| formula | space group | method | remark | magnetization M [μB/atom] |
|---|---|---|---|---|
| Gd2Zn2O5 | C2221 | DFT-r2SCAN | - | 0.00 |
| CoGaTaS5 | P-1 | r2SCAN+rVV10 | - | 0.00 |
| Li2NiMn2AlO8 | C2/m | r2SCAN+U | the magnetic order is undecided | 0.50 |
| Sr2SnWO6 | P21/c | DFT-r2SCAN | - | 0.00 |